DFT results

With r2SCAN, we obtain for PbGaO(BO3) (space group Pnma, #62) a Pb 6s PDOS per atom integrated over occupied states of 1.7, a centroid of the occupied Pb 6s PDOS (E_VBM = 0) of -5.33 eV, a Pb 6p PDOS per atom integrated over occupied states of 1.0, a centroid of the occupied Pb 6p PDOS (E_VBM = 0) of -2.55 eV, a Ga 4s PDOS per atom integrated over occupied states of 0.5 and a centroid of the occupied Ga 4s PDOS (E_VBM = 0) of -6.13 eV.

Calculations on C10H10CdCl4N2 (space group C2/c) with r²SCAN+rVV10 yield a N 2p PDOS per atom integrated over occupied states of 3.3, a centroid of the occupied N 2p PDOS (E_VBM = 0) of -6.98 eV, a H 1s PDOS per atom integrated over occupied states of 0.6, a centroid of the occupied H 1s PDOS (E_VBM = 0) of -6.37 eV, a Cd 4d PDOS per atom integrated over occupied states of 10 and a centroid of the occupied Cd 4d PDOS (E_VBM = 0) of -6.15 eV.

With r2SCAN, we obtain for HfZr5In4 (space group P4/mmm, #123) a Hf 5d PDOS per atom integrated over occupied states of 2.9, a normalized first moment of the occupied Hf 5d projected density of states about E_F of -1.49 eV, a Zr 4d PDOS per atom integrated over occupied states of 3.1, a normalized first moment of the occupied Zr 4d projected density of states about E_F of -1.52 eV, an In 5s PDOS per atom integrated over occupied states of 1.1 and a normalized first moment of the occupied In 5s projected density of states about E_F of -6.13 eV.

Calculations on RbPd(SO4)2 (space group P-1, #2) with r2SCAN yield an O 2p PDOS per atom integrated over occupied states of 4.8 and a centroid of the occupied O 2p PDOS (E_VBM = 0) of -3.24 eV.

Calculations on Fr2TlGaF6 (space group Fm-3m, #225) with r2SCAN yield a Ga 4p PDOS per atom integrated over occupied states of 0.6, a centroid of the occupied Ga 4p PDOS (E_VBM = 0) of -3.92 eV, a F 2p PDOS per atom integrated over occupied states of 5.7 and a centroid of the occupied F 2p PDOS (E_VBM = 0) of -2.30 eV.

With r²SCAN+U, we obtain for Cu3Cr4O12 (space group Im-3, #204) a Cu 3d PDOS per atom integrated over occupied states of 9.1, a normalized first moment of the occupied Cu 3d projected density of states about E_F of -4.50 eV, a Cr 3d PDOS per atom integrated over occupied states of 4.0, a normalized first moment of the occupied Cr 3d projected density of states about E_F of -3.42 eV, an O 2p PDOS per atom integrated over occupied states of 4.9 and a normalized first moment of the occupied O 2p projected density of states about E_F of -3.89 eV.

With r2SCAN, we obtain for Dy3Si3O10F (space group P21/c, #14) a Dy 5d PDOS per atom integrated over occupied states of 1.1, a centroid of the occupied Dy 5d PDOS (E_VBM = 0) of -2.95 eV, a Si 3p PDOS per atom integrated over occupied states of 0.9, a centroid of the occupied Si 3p PDOS (E_VBM = 0) of -3.97 eV, an O 2p PDOS per atom integrated over occupied states of 5.1 and a centroid of the occupied O 2p PDOS (E_VBM = 0) of -2.28 eV.

Calculations on Sc6As2TeS3 (space group C2/m) with r2SCAN yield a Sc 3d PDOS per atom integrated over occupied states of 1.9, a normalized first moment of the occupied Sc 3d projected density of states about E_F of -3.31 eV, an As 4s PDOS per atom integrated over occupied states of 1.6, a normalized first moment of the occupied As 4s projected density of states about E_F of -11.59 eV, an As 4p PDOS per atom integrated over occupied states of 4.1 and a normalized first moment of the occupied As 4p projected density of states about E_F of -3.42 eV.

Calculations on K3Cd2SbO6 (space group C2/m, #12) with r2SCAN yield a Sb 5p PDOS per atom integrated over occupied states of 1.1, a centroid of the occupied Sb 5p PDOS (E_VBM = 0) of -3.71 eV, an O 2p PDOS per atom integrated over occupied states of 5.2 and a centroid of the occupied O 2p PDOS (E_VBM = 0) of -1.82 eV.

With r2SCAN, we obtain for LiCe3S6 (space group Cmc21) a Ce 5d PDOS per atom integrated over occupied states of 2.0, a Ce 4f PDOS per atom integrated over occupied states of 1.0, a centroid of the occupied Ce 4f PDOS (E_VBM = 0) of -1.13 eV, a S 3p PDOS per atom integrated over occupied states of 4.6 and a centroid of the occupied S 3p PDOS (E_VBM = 0) of -2.38 eV.

Calculations on LaZr2Zn (space group P4mm, #99) with r2SCAN yield a Zn 3d PDOS per atom integrated over occupied states of 9.9 and a normalized first moment of the occupied Zn 3d projected density of states about E_F of -7.35 eV.

Calculations on LaAcBiN (space group P4/nmm, #129) with r²SCAN+rVV10 yield a N 2p PDOS per atom integrated over occupied states of 3.9 and a centroid of the occupied N 2p PDOS (E_VBM = 0) of -2.20 eV.

Calculations on BaHgMnCl4 (space group P21/m, #11) with r²SCAN+U+rVV10 yield a Cl 3p PDOS per atom integrated over occupied states of 5.7 and a centroid of the occupied Cl 3p PDOS (E_VBM = 0) of -2.54 eV.

With r2SCAN, we obtain for InGa (space group P21/m, #11) a Ga 4p PDOS per atom integrated over occupied states of 2.0 and a normalized first moment of the occupied Ga 4p projected density of states about E_F of -3.65 eV.

With r2SCAN, we obtain for Zn5Ga6Al (space group C2/m, #12) an Al 3p PDOS per atom integrated over occupied states of 2.2 and a normalized first moment of the occupied Al 3p projected density of states about E_F of -4.75 eV.

Calculations on V5Ga (space group Cmmm, #65) with r2SCAN yield a V 3d PDOS per atom integrated over occupied states of 3.9, a normalized first moment of the occupied V 3d projected density of states about E_F of -1.64 eV, a Ga 4s PDOS per atom integrated over occupied states of 1.2, a normalized first moment of the occupied Ga 4s projected density of states about E_F of -7.14 eV, a Ga 4p PDOS per atom integrated over occupied states of 2.7 and a normalized first moment of the occupied Ga 4p projected density of states about E_F of -2.94 eV.